Compound, Space group, Case, experiment, Method, Computed bandgap [eV]
monoclinic ordered GaP0.75As0.25, "Cm, no. 8", "uniaxial strain ∥ [010]: +3%, transverse dimensions constant", "GaP0.75As0.25 (alloy, F-43m): band gap 2.12 eV (300 K, indirect, single-crystal epitaxial film, optical measurement)", HSE06@PBE, 1.63